Calculated properties

SrRuGe3 in I4mm, (100) surface, 6.6 Å film
functional: r²SCAN
mean nearest-neighbour distance: 2.599 Å
film thickness (nucleus to nucleus): 4.645 Å
minimum atomic pair distance r<sub>min</sub>: 2.376 Å

Co2Cu5 in Immm, (100) surface, 3.7 Å film
functional: r²SCAN
mean nearest-neighbour distance: 2.372 Å
film thickness (nucleus to nucleus): 2.411 Å
minimum atomic pair distance r<sub>min</sub>: 2.099 Å

LiAlTe2 in I-42d, (110) surface, 11.2 Å film
functional: HSE06
mean nearest-neighbour distance: 2.612 Å
film thickness (nucleus to nucleus): 9.824 Å
minimum atomic pair distance r<sub>min</sub>: 2.466 Å

ZrTi2Ru3 in P4/mmm, (110) surface, 4.4 Å film
functional: r²SCAN
mean nearest-neighbour distance: 2.528 Å
film thickness (nucleus to nucleus): 2.410 Å
minimum atomic pair distance r<sub>min</sub>: 2.490 Å

ScRh<sub>2</sub>Si in #139, (100) surface plane, 4.1 Å film
functional: r²SCAN
mean nearest-neighbour distance: 2.502 Å
film thickness (nucleus to nucleus): 2.529 Å
minimum atomic pair distance r<sub>min</sub>: 2.487 Å

NbRuGe in P-6m2, (11-20) surface, 4.2 Å film
functional: r²SCAN
mean nearest-neighbour distance: 2.554 Å
film thickness (nucleus to nucleus): 2.788 Å
minimum atomic pair distance r<sub>min</sub>: 2.514 Å

La<sub>3</sub>CoGa<sub>3</sub>Ge<sub>2</sub> in #189, (10-10) surface plane, 6.2 Å film
functional: r²SCAN
mean nearest-neighbour distance: 2.665 Å
film thickness (nucleus to nucleus): 4.953 Å
minimum atomic pair distance r<sub>min</sub>: 2.516 Å

KAg<sub>2</sub>VO<sub>4</sub> in #121, (100) surface plane, 8.7 Å film
functional: HSE06
mean nearest-neighbour distance: 1.983 Å
film thickness (nucleus to nucleus): 7.652 Å
minimum atomic pair distance r<sub>min</sub>: 1.689 Å

Au3In3Sn2 in Pmm2, (110) surface, 9.5 Å film
functional: PBEsol
mean nearest-neighbour distance: 2.939 Å
film thickness (nucleus to nucleus): 7.823 Å
minimum atomic pair distance r<sub>min</sub>: 2.769 Å

PtPdCu<sub>2</sub> in #225, (110) surface plane, 4.2 Å film
functional: r²SCAN
mean nearest-neighbour distance: 2.551 Å
film thickness (nucleus to nucleus): 2.222 Å
minimum atomic pair distance r<sub>min</sub>: 2.537 Å

CdTe in #61, (010) surface plane, 18.4 Å film
functional: HSE06
mean nearest-neighbour distance: 2.801 Å
film thickness (nucleus to nucleus): 16.46 Å
minimum atomic pair distance r<sub>min</sub>: 2.767 Å

Rb<sub>2</sub>SiF<sub>6</sub> in #225, (110) surface plane, 11.9 Å film
functional: r²SCAN
mean nearest-neighbour distance: 1.968 Å
film thickness (nucleus to nucleus): 11.16 Å
minimum atomic pair distance r<sub>min</sub>: 1.681 Å

K<sub>2</sub>HgCl<sub>4</sub> in #12, (010) surface plane, 10.4 Å film
functional: HSE06
mean nearest-neighbour distance: 2.745 Å
film thickness (nucleus to nucleus): 9.371 Å
minimum atomic pair distance r<sub>min</sub>: 2.342 Å

Mn<sub>4</sub>FePtNi<sub>4</sub> in #99, (110) surface plane, 6.1 Å film
functional: PBEsol
mean nearest-neighbour distance: 2.433 Å
film thickness (nucleus to nucleus): 4.282 Å
minimum atomic pair distance r<sub>min</sub>: 2.364 Å

Ir<sub>2</sub>Si in #62, (001) surface plane, 3.8 Å film
functional: r²SCAN
mean nearest-neighbour distance: 2.384 Å
film thickness (nucleus to nucleus): 2.485 Å
minimum atomic pair distance r<sub>min</sub>: 2.366 Å

FePtNi<sub>2</sub> in #139, (100) surface plane, 7.3 Å film
functional: PBEsol
mean nearest-neighbour distance: 2.479 Å
film thickness (nucleus to nucleus): 5.473 Å
minimum atomic pair distance r<sub>min</sub>: 2.440 Å

Hf2STe3 in C2/m, sheet, 2 layers
functional: r²SCAN+D3(BJ)
mean nearest-neighbour distance: 2.699 Å
out-of-plane distance between the outermost atoms: 10.87 Å
average interlayer spacing: 7.031 Å

Hf10MoWCu4 in Cmmm
functional: PBEsol
remark: doubtful: the cells may differ in a second way, such as a distortion that only some of them made, so their differences needn't come from the stated change
mean nearest-neighbour distance: 2.828 Å
mean interatomic distance between tungsten and its 14 nearest neighbouring atoms: 3.073 Å

In<sub>2</sub>AlSb<sub>3</sub> in #59, (001) surface plane, 10.5 Å film
functional: PBEsol
mean nearest-neighbour distance: 2.929 Å
film thickness (nucleus to nucleus): 8.882 Å
minimum atomic pair distance r<sub>min</sub>: 2.894 Å

Ba<sub>2</sub>Pt<sub>6</sub>SiAs in #166, (11-20) surface plane, 10.0 Å film
functional: r²SCAN
mean nearest-neighbour distance: 2.573 Å
film thickness (nucleus to nucleus): 9.146 Å
minimum atomic pair distance r<sub>min</sub>: 2.397 Å

LaAu<sub>2</sub>, slab model of the (110) surface, about 8 Å thick, with Pt for the outermost Au
functional: PBEsol
mean nearest-neighbour distance: 2.728 Å
out-of-plane distance between the outermost atoms: 6.872 Å
d<sub>NN</sub> between a substituted site and the rest of the film: 2.689 Å

In<sub>3</sub>AlN<sub>3</sub>P in #8, (010) surface plane, 3.6 Å film
functional: r²SCAN
mean nearest-neighbour distance: 1.880 Å
film thickness (nucleus to nucleus): 3.379 Å
minimum atomic pair distance r<sub>min</sub>: 1.214 Å

BaLa<sub>2</sub>SnO<sub>6</sub> in #14, (001) surface plane, 13.1 Å film
functional: HSE06
mean nearest-neighbour distance: 2.172 Å
film thickness (nucleus to nucleus): 12.60 Å
minimum atomic pair distance r<sub>min</sub>: 2.023 Å

ScRh<sub>4</sub>Ga<sub>3</sub> in #166, (10-10) surface plane, 3.7 Å film
functional: r²SCAN
mean nearest-neighbour distance: 2.499 Å
film thickness (nucleus to nucleus): 2.992 Å
minimum atomic pair distance r<sub>min</sub>: 2.417 Å

Ba<sub>2</sub>SbSnP in #11, (100) surface plane, 14.7 Å film
functional: HSE06
mean nearest-neighbour distance: 2.871 Å
film thickness (nucleus to nucleus): 12.04 Å
minimum atomic pair distance r<sub>min</sub>: 2.564 Å

Fe<sub>4</sub>CoAl, slab model of the (110) surface, about 8 Å thick, with Ga for the outermost Al
functional: PBEsol
mean nearest-neighbour distance: 2.385 Å
out-of-plane distance between the outermost atoms: 6.678 Å
d<sub>NN</sub> between a substituted site and the rest of the film: 2.483 Å

HfCrRuAl in #216, (110) surface plane, 11.0 Å film
functional: PBEsol
mean nearest-neighbour distance: 2.627 Å
film thickness (nucleus to nucleus): 8.882 Å
minimum atomic pair distance r<sub>min</sub>: 2.549 Å

RhZn2Ga in P63/mmc, (0001) surface, 15.8 Å film
functional: r²SCAN
mean nearest-neighbour distance: 2.496 Å
film thickness (nucleus to nucleus): 14.23 Å
minimum atomic pair distance r<sub>min</sub>: 2.416 Å

LaAgInGa in #216, (110) surface plane, 7.5 Å film
functional: r²SCAN
mean nearest-neighbour distance: 3.033 Å
film thickness (nucleus to nucleus): 5.885 Å
minimum atomic pair distance r<sub>min</sub>: 3.002 Å

Ga<sub>5</sub>P<sub>4</sub>As in #119, (100) surface plane, 3.9 Å film
functional: HSE06
mean nearest-neighbour distance: 2.300 Å
film thickness (nucleus to nucleus): 3.234 Å
minimum atomic pair distance r<sub>min</sub>: 2.279 Å

Sc4Pd2Ag in R-3m, (0001) surface, 22.2 Å film
functional: r²SCAN
mean nearest-neighbour distance: 2.795 Å
film thickness (nucleus to nucleus): 20.63 Å
minimum atomic pair distance r<sub>min</sub>: 2.753 Å

LaRh2Si2 in I4/mmm, (100) surface, 6.1 Å film
functional: r²SCAN
mean nearest-neighbour distance: 2.517 Å
film thickness (nucleus to nucleus): 4.319 Å
minimum atomic pair distance r<sub>min</sub>: 2.326 Å